Within r2SCAN, a Zn atom (bonded to 4 O; 2.58 Å from the defect) at interstitial H (charge -1; as H on metal; nearest metals Zn at 1.6 Å, In at 1.9 Å, Zn at 2.6 Å, Ga at 3.0 Å and In at 3.3 Å) in amorphous InGaZnO4 (remark: not checked against measurements; a learned potential made the glass; usually not the lowest form at this charge; without the cell's charged background, about 0.2 eV higher per unit of positive charge; with the core hole its sign may differ) is found to have an initial-state contribution to the Zn 1s binding energy shift from the average over Zn atoms in the defect-free film of 0.22 eV and a change in the atom's initial-state Zn 1s binding energy on introducing the defect of 0.19 eV.
Within ωB97M-V/C-PCM//B3LYP-D4, the Si–H bond-breaking reaction of the model silicon cluster SiH2(SiH3)-H with HF2⁻ in water (associative pathway, 3 additional explicit waters, etchant concentration 1 mol/L) (remark: this method missed its lab check) is found to have an effective activation Gibbs energy at 25 °C (maximum rise above the lowest preceding minimum, reactants included) of 75.9 kJ mol⁻¹ and a base-10 logarithm of the per-bond Eyring rate in s⁻¹ at 25 °C and an etchant concentration of 1 mol L⁻¹ of -0.5.
Within r²SCAN + transition-state theory, V_O defect in amorphous Ga-Zn oxide, Ga/Zn = 5/1 (mean value over samples) (remark: a learned potential made the glass; not checked against measurements) is found to have an activation energy for defect diffusion (charge +2, 100–400 °C) of 1.60 eV.
aqueous [Zn(C7H5O2)(H2O)5]⁺ (octahedral, singlet, ligand bound by 1 carboxyl O; ligand, in any protonation state: benzoate) was studied in ωB97M-V/SMD//B3LYP-D4 with no outer waters, where its WBI(Zn–O_carboxyl) equals 0.15, its WBI_min(Zn–OH2) equals 0.10 and its WBI_max(Zn–OH₂) equals 0.12.
one Sc atom on defect-free freestanding single-layer 1H-NbS2 (adsorbed state, relaxed) was studied in rev-vdW-DF2, where its Bader charge on the Sc atom equals 1.60 e, its Hirshfeld spin moment of Sc equals 0.00 μ_B, its net spin moment equals 0 μ_B, its shortest Sc–S interatomic distance equals 2.33 Å and its shortest Sc–Nb interatomic distance equals 3.31 Å.
The etch step (*C)3SiH + HF(g) + H2O(g) → (*C)3SiF + H2(g) + H2O(g) (HF replacing H, with H2O as the proton's relay) on H-terminated 4H-SiC(0001) (one H per surface Si atom) (0.98 nm² supercell) was studied in r²SCAN+rVV10 (remark: not checked against measurements; on the hexagonally stacked one of this polytype's two terraces), where its pre-reaction coadsorption energy of the two molecules (negative values indicate binding) equals -0.66 eV, its energy of the separated products relative to the separated reactants equals -1.39 eV, its ΔE (separated reactants → adsorbed products) equals -1.62 eV and its energy to remove the two co-adsorbed product molecules to the gas phase equals 0.24 eV.
the gas-phase DEA reaction SnF(NH2)2 + e⁻ → Sn(NH2)2⁻ + F was studied in PBE0-D3(BJ)//ωB97X-D3(BJ) (remark: not checked against measurements), where its thermochemical threshold at 0 K equals 3.01 eV.
O vacancy with added S near the amorphous HfO2/amorphous In3GaZn2O8 interface (0.5 Å deep in a-In3GaZn2O8, measured from interface 1) was studied in TASK (remark: one site in one model; a metastable level in HSE06; the glass itself may hold the carrier; includes a wider rearrangement of the stack; the same calculation in HSE06 missed its lab check), where its trap energy E_T − E_V for the +4/+3 transition, with respect to the a-In3GaZn2O8 valence band equals 1.86 eV.
The Co interstitial (Co_i) in diamond-cubic Ge was studied in r²SCAN with HSE06 band edges (remark: a lower state may be missing; this method missed its lab check), where its most positive thermodynamically stable charge state equals 1 e and its lowest value of q among the stable charge states equals 0.00 e.
The removal of one surface atom as CO(g) on initially bare diamond(100), with symmetric dimers (2×1), after adsorbing 7.9 O per nm² (1.01 nm² cell) was studied in HSE06//r²SCAN+rVV10 (remark: not checked against measurements; a rebuilt layer, which a real surface needn't reach; an upper bound; r2SCAN+rVV10's magnetism here may be an artefact), where its energy of removal at the most favourable site found, using surface ligands where any are needed equals 2.57 eV.
the gas-phase reaction SbMe2(tBu) → SbMe2 + tBu was studied in a collision-limit estimate on ωB97M-V//PBE0-D3(BJ) (remark: not checked against measurements), where its upper bound on log10(k∞/s⁻¹) at 200 °C equals -3.4, its upper bound on log10(k∞/s⁻¹) at 300 °C equals 0.7 and its upper bound on log10(k∞/s⁻¹) at 400 °C equals 3.5.
Within B2GP-PLYP-D3(BJ)//ωB97X-D3(BJ), gaseous IrCp(PF3) (name: (cyclopentadienyl)(trifluorophosphine)iridium) (remark: the singlet is spin-contaminated, so the true gap may differ much; a ground state's spin is unsure) is found to have a ΔE_elec(singlet − triplet) of 0.06 eV.